| Crystal | Space group | Case | Theory | Remark | Result |
|---|---|---|---|---|---|
| AlB2-type yttrium disilicide | - | neutral V_Si, Si-rich limit | DFT (r2SCAN) | - | formation energy without structural relaxation -0.43 eV |
| KAgO | I4/mmm, No. 139 | V_O | DD-RSH-CAM | further charges may be stable | (+/0) donor level above the valence band 1.72 eV; (+/0) donor level below the conduction band 2.53 eV |
| Ag6Mo10O33 | P-1, No. 2 | V_O, chemical potentials from equilibrium with the compound's decomposition products, position 2i, (x, y, z) = (0.11, 0.67, 0.02) | r²SCAN with HSE06 band edges | further charges may be stable | defect formation energy E^f for a mid-gap Fermi level 1.53 eV |
| TaIrSi | Pnma, No. 62 | (0 0 1) surface, Ta-terminated, with Si beneath | DFT (r2SCAN) | - | surface energy γ 3.09 J m⁻² |
| CaMg3SiN4 | I4_1/a, No. 88 | (1 0 1) surface, Mg-terminated, with Mg (out of MgN), MgN, N (out of MgN) and CaMg beneath | DFT (r2SCAN) | - | occupied surface-state energy relative to the VBM 0.33 eV; depth of empty surface states below the conduction band minimum 1.38 eV; half the trace of the surface stress tensor (tensile positive) 1.8 N/m |
| 2H-tin(IV) sulfide | P-3m1, No. 164 | S_i | r²SCAN+rVV10 with HSE06 band edges | - | (+/0) donor level above the valence band 0.95 eV; (+/0) donor level below the conduction band 1.37 eV |
| CaTiTeO6 | P312 | Ti on Ca's site | r²SCAN with HSE06 band edges | - | number of unpaired electrons in the +2 charge state 0.00; number of unpaired electrons in the +1 charge state 1; number of unpaired electrons in the 0 charge state 0.00 |
| cubic Sr2Si | Fm-3m | (111) surface, ending in Sr over Si, from the bulk band edges | hybrid DFT (HSE06) | - | electron affinity 1.82 eV |
| Zn3TeSe2 | Cc | F on Te's site | DD-RSH-CAM | - | (+/-) transition level above the valence band 2.02 eV; (+/-) transition level below the conduction band 0.79 eV |
| zinc-blende gallium antimonide | - | Te_Sb, in the growth environment that most promotes this defect | r²SCAN+rVV10 with HSE06 band edges | further charges may be stable | formation energy at the VBM for charge state +1 0.14 eV; formation energy at the VBM for charge state 0 1.01 eV; formation energy at the VBM for charge state -1 2.59 eV |
| hafnium orthosilicate (HfSiO4) | I4_1/amd, No. 141 | Ti_Hf | hybrid DFT (HSE06) | shallow levels aren't counted | most positive stable charge state 1 e; lowest stable charge state -2 e |
| rock-salt dysprosium monoselenide | - | (1 1 0) surface, terminated by a half-occupied layer of DySe, with DySe beneath | DFT (r2SCAN) | - | surface energy γ 0.84 J m⁻² |
| La3B2N4 | Immm, No. 71 | (0 0 1) surface, La-terminated, with 2 N beneath | DFT (r2SCAN) | - | half the trace of the surface stress tensor (tensile positive) 1.0 N/m |
| Lu5GaS9 | P-1, No. 2 | Si_Ga, in the growth environment that most promotes this defect | r²SCAN with HSE06 band edges | - | formation energy at the VBM for charge state +1 -1.40 eV; formation energy at the VBM for charge state 0 1.31 eV; formation energy at the VBM for charge state -1 4.34 eV |
| CuInTeS | Cc, No. 9 | (1 1 -1) surface, Cu-terminated, with Te beneath, from the bulk band edges | r²SCAN+rVV10 | - | ionization potential (IP) 5.06 eV |
| Fe2AlO4 spinel | Fd-3m, No. 227 | (1 0 0) surface, terminated by a half-occupied layer of Fe2O4, with Al beneath | DFT (r2SCAN) | - | workfunction 6.51 eV |
| C18H6F6N2O4 | P2_1/c, No. 14 | S_F, reduced coordinates (0.33, 0.02, 0.72), position 4e | r²SCAN+rVV10 with HSE06 band edges | - | (0/-) acceptor level above the valence band 1.83 eV; (0/-) acceptor level below the conduction band 1.57 eV |
| Ag2GeTe3 | Cmc21 | (100) surface, ending in AgTe over GeTe, from the bulk band edges | r²SCAN+rVV10 | - | electron affinity 4.60 eV |
| BaSr2As2 | P-3m1 | interstitial As, in the growth that favours it most | r²SCAN+rVV10 with HSE06 band edges | - | formation energy at the VBM for charge state +3 1.14 eV; formation energy at the VBM for charge state +2 1.13 eV; formation energy at the VBM for charge state +1 1.42 eV; formation energy at the VBM for charge state 0 2.33 eV; formation energy at the VBM for charge state -1 3.29 eV; formation energy at the VBM for charge state -2 4.78 eV |
| HgGeSe | Pmn2_1, No. 31 | (0 1 0) surface, Hg-terminated, with Hg beneath, from the bulk band edges | r²SCAN+rVV10 | - | electron affinity 4.43 eV |
| P2Te2O9 | Cc, No. 9 | V_Te, site at 0.03 0.47 0.06, multiplicity 4, Wyckoff letter a | r²SCAN with HSE06 band edges | further charges may be stable | number of unpaired electrons in the 0 charge state 0.00; number of unpaired electrons in the -1 charge state 1; number of unpaired electrons in the -2 charge state 0.00; number of unpaired electrons in the -4 charge state 0.00 |
| barium disilicate (BaSi2O5) | C2/c, No. 15 | P_Si, 8f lattice site located at 0.07, 0.11, 0.77 | r²SCAN with HSE06 band edges | - | number of unpaired electrons in the +1 charge state 0.00; number of unpaired electrons in the 0 charge state 1; number of unpaired electrons in the -1 charge state 0.00 |
| ScRhTe | F-43m, No. 216 | (1 1 1) surface, terminated by a half-occupied layer of Te, with Rh beneath, from the bulk band edges | hybrid DFT (HSE06) | - | electron affinity 4.03 eV |
| La5Cu5O13 | P4/m, No. 83 | (1 0 0) surface, O-terminated, with CuO beneath and, on the other side, O-terminated, with La beneath | DFT (r2SCAN) | - | average surface formation energy 1.18 J m⁻²; mean surface stress (f_xx + f_yy)/2 (tension positive) 0.7 N/m |